First-principles data

formula; symmetry; method; result
SnGe3; P-4m2; r²SCAN; "Sn 5s PDOS at E_F (states/eV/Sn atom) 0.00; Sn 5p PDOS at E_F (states/eV/Sn atom) 0.020; Ge 4s PDOS at E_F (states/eV/Ge atom) 0.005; Ge 4p PDOS at E_F (states/eV/Ge atom) 0.019"
Zn3NiSr4; Pmm2; r²SCAN; "small-sphere absorption in water over the 400–700 nm range 36 μm²/μm³; small-sphere absorption in water over the 700–1350 nm range 6.4 μm²/μm³"